DFT results

Task: estimate the r2SCAN result for Mn substituting for Ni at the coincidence interface of NiAl(110) with Ta-terminated WC-type TaN(0001) (most stable site, one solute atom per 1.51 nm², matched at 13:20 surface cells, rotated by 16.1°, TaN strained by 1.5% and -0.6%) (remark: an idealized interface, with no sites tried inside the TaN).
Answer: r_min(Mn–Al) measured from the solute 2.50 Å, r_min(Mn–Ta) measured from the solute 2.66 Å, r_min(Mn–Ni) measured from the solute 2.79 Å, Hirshfeld-projected local moment on the Mn impurity atom 2.95 μB and volume of the Voronoi polyhedron around the Mn solute 13.9 Å3